According to transition-state theory on optB88-vdW//r2SCAN+rVV10, the reaction O-H* + Ru(EtCp)(NC4H4) → O-Ru(EtCp)* + pyrrole (Ru(EtCp)(NC4H4) = (ethylcyclopentadienyl)(pyrrolyl)ruthenium) at a full inhibitor layer of (dimethylamino)trimethylsilane (bound by SiMe3(NMe2) + H* → SiC3H9* + C2H7N; 2.8 per nm²), less one molecule per cell, on amorphous SiO$_2$ with 4.1 OH per 100 Å² of surface (1.45 nm² slab cell, gas phase at 10 Pa) (remark: not checked against measurements; from a constrained structure, not a true saddle; one patch of a glass that a learned potential made; the slab has a lower form; the top may be a constrained point on the way into the layer; with estimated vibrations) has a log10 of the net rate per site in s⁻¹, ignoring competing reactions (150 °C) of -5.7, a log10 of the net rate per site in s⁻¹, ignoring competing reactions (250 °C) of -4.0 and a log10 of the net rate per site in s⁻¹, ignoring competing reactions (350 °C) of -3.2. According to transition-state theory on optB88-vdW//r2SCAN+rVV10, the reaction HfCl4 → HfCl3* + Cl* at a full inhibitor layer of phenol (bound by phenol → C6H5O* + ½ H2; 2.7 per nm²), less one molecule per cell, on clean W(110) (1.48 nm² slab cell, gas phase at 10 Pa) (remark: not checked against measurements; the product can fall back, so it assumes a further step that takes 1 s; with estimated vibrations) has a log10 of the net rate per site in s⁻¹, ignoring competing reactions (150 °C) of -6.7, a log10 of the net rate per site in s⁻¹, ignoring competing reactions (250 °C) of -5.4 and a log10 of the net rate per site in s⁻¹, ignoring competing reactions (350 °C) of -4.4. At the transition-state theory on rev-vdW-DF2//r2SCAN+rVV10 level, the reaction Mo(CO)6 → Mo(CO)5* + CO* at a full inhibitor layer of pyridine (bound by pyridine → C5H4N* + ½ H2; 4.5 per nm²), less one molecule per cell, on pristine TiN(100) (1.78 nm² slab cell, gas phase at 10 Pa) (remark: not checked against measurements; its electronic state is in doubt; the product can fall back, so it assumes a further step that takes 1 s; with estimated vibrations) shows a log10 of the net rate per site in s⁻¹, ignoring competing reactions (150 °C) of -16.2, a log10 of the net rate per site in s⁻¹, ignoring competing reactions (250 °C) of -16.2 and a log10 of the net rate per site in s⁻¹, ignoring competing reactions (350 °C) of -16.1. According to transition-state theory on r2SCAN+rVV10, the reaction C2H3O2* → C2H3O* + O* at a full inhibitor layer of acetic acid (bound by AcOH → C2H3O2* + ½ H2; 6.7 per nm²) on bare Cu(111) (1.48 nm² cell) (remark: this method missed its lab check on layers' densities and losses; faster ways of decomposing weren't searched; the product can fall back, so it assumes a further step that takes 1 s; the products may lie far above their lowest places; with estimated vibrations) has a log10 of the net rate per site in s⁻¹, ignoring competing reactions (150 °C) of -25.6, a log10 of the net rate per site in s⁻¹, ignoring competing reactions (250 °C) of -20.8, a log10 of the net rate per site in s⁻¹, ignoring competing reactions (350 °C) of -17.5 and a log10 of the net rate per site in s⁻¹, ignoring competing reactions (450 °C) of -15.1. At the transition-state theory on optB88-vdW//r2SCAN+rVV10 level, the reaction HfCl4 → HfCl3* + Cl* at a full inhibitor layer of methanethiol (bound by MeSH + OH* → CH3S* + H2O; 3.3 per nm²), less one molecule per cell, on amorphous HfO$_2$ with 6.7 OH per 100 Å² of surface (1.19 nm² slab cell, gas phase at 10 Pa) (remark: not checked against measurements; one patch of a glass that a learned potential made; the product can fall back, so it assumes a further step that takes 1 s; with estimated vibrations) shows a log10 of the net rate per site in s⁻¹, ignoring competing reactions (150 °C) of -3.3, a log10 of the net rate per site in s⁻¹, ignoring competing reactions (250 °C) of -2.6 and a log10 of the net rate per site in s⁻¹, ignoring competing reactions (350 °C) of -3.3. According to transition-state theory on r2SCAN+rVV10, the reaction MoCl5 → MoCl4* + Cl* at a full inhibitor layer of aniline (bound by aniline → C6H6N* + ½ H2; 3.3 per nm²), less one molecule per cell, on clean Ru(10$\bar{1}$0) (0.92 nm² slab cell, gas phase at 10 Pa) (remark: not checked against measurements; its electronic state is in doubt; r2SCAN+rVV10's magnetism here may be an artefact; the inhibitors move aside, over an unknown barrier; the product can fall back, so it assumes a further step that takes 1 s; with estimated vibrations) has a log10 of the net rate per site in s⁻¹, ignoring competing reactions (250 °C) of -3.4, a log10 of the net rate per site in s⁻¹, ignoring competing reactions (400 °C) of -2.6 and a log10 of the net rate per site in s⁻¹, ignoring competing reactions (550 °C) of -2.2.